Computed values

Within ωB97X-D3(BJ), the gas-phase ligand exchange WBr5 + Al(C2H5)3 → W(C2H5)Br4 + Al(C2H5)2Br is found to have a reaction entropy at 298 K and 1 bar of -8.2 J/(mol K) and a zero-point contribution to the reaction enthalpy of 5.1 kJ/mol.
the gas-phase protolysis CoCl2 + CH3CH(CH3)OH → Co(CH3CH(CH3)O)Cl + HCl was studied in ωB97X-D3(BJ), where its reaction entropy at 298 K and 1 bar equals -6.0 J/(mol K) and its zero-point contribution to the reaction enthalpy equals -11.6 kJ/mol.